Calculated properties

With DFT-r2SCAN, we obtain for Ba3CdRe2O9 [P-3m1] a V/N of 14 Å^3/atom. Calculations on BrCl2CsSr [P4/mmm, tetragonal] with r2SCAN+SOC yield a r2SCAN Eg w/ SOC of 5.37 eV. Calculations on CuNi2O6Te [P1, triclinic] with r2SCAN+U yield a single-crystal elastic constant C44 of 57.0 GPa, a single-crystal elastic constant C55 of 61.9 GPa, a single-crystal elastic constant C66 of 72.4 GPa, a single-crystal elastic constant C14 of 2.8 GPa, a single-crystal elastic constant C15 of 0.1 GPa and a single-crystal elastic constant C16 of 16.5 GPa. Calculations on Al3Ti5Zr [P63/mcm, hexagonal] with DFT-r2SCAN yield an enthalpy of formation of -0.3 eV per atom. Calculations on Cl6Mn2Sn [P-31m, trigonal] with r2SCAN+U+rVV10 yield an E above hull of 22 meV atom⁻¹, a mass per unit volume of 3.28 g/cc and a formation energy with SOC of -1.445 eV per atom. Calculations on In2SbSnTe4 [P2/m, monoclinic] with r2SCAN+rVV10 yield a main component Vzz of the EFG tensor at Sb of -1.21 ×10²¹ V/m², a η of the EFG at Sb of 0.33, an absolute value of the nuclear quadrupole coupling constant of antimony of 15.9 MHz and a max. NQR freq. (Sb) of 4.68 MHz. With r2SCAN+rVV10 shifted to the HSE06 gap, we obtain for Ba2Cl3H [Ibam, orthorhombic] a refractive index for 589 nm light polarised parallel to the a-axis of 1.82, a refractive index for 589 nm light polarised parallel to the b-axis of 1.83 and a real part of the refractive index for E ∥ c at 589 nm of 1.82. With DFT-r2SCAN, we obtain for AgLa2Rh4Sb3 [P-4m2, tetragonal] a V/N of 21 Å^3/atom. With DFT-r2SCAN, we obtain for AlCoMnO4 [P4122, tetragonal] a ⟨μ_spin(Mn)⟩ including induced moments of 4.97 μ_B. Calculations on CoLa2O6Ru [P21/c, monoclinic] with r2SCAN+U yield an E above hull of 0.0 meV atom⁻¹ and a mass per unit volume of 7.08 g/cc. With DFT-r2SCAN, we obtain for MgIr4Zn2Ge [P4/mmm] an optical absorption per unit volume of a small spherical particle in water between 400 and 700 nm of 16 μm²/μm³ and an optical absorption per unit volume of a small spherical particle in water between 700 and 1350 nm of 8.9 μm²/μm³. Calculations on MnTaTi [Imma, orthorhombic] with DFT-r2SCAN yield an optical absorption per unit volume of a small spherical particle in water between 400 and 700 nm of 11 μm²/μm³ and an optical absorption per unit volume of a small spherical particle in water between 700 and 1350 nm of 3.5 μm²/μm³.